DFT results

- silicon substituting for nickel at the Σ7 (321)[-111] symmetric tilt grain boundary in CsCl-type NiAl, one solute atom per 0.92 nm²: DFT (PBEsol) (remark: not checked against measurements) energy change on moving the solute from a substitutional site in bulk NiAl to the most stable segregation site -1.28 eV